Calculated properties

| Crystal | Space group | System | Method | Density of states within about 0.2 eV of the Fermi energy [states/eV per atom] | Energy difference ΔE with respect to the unstrained lattice [meV per atom] | Shear stress component [GPa] |
|---|---|---|---|---|---|---|
| TaMo8 | I4/mmm, no. 139 | [001], [100] shear strain component = +0.75% | DFT (PBEsol) | 0.519 | 0.273 | 0.769 |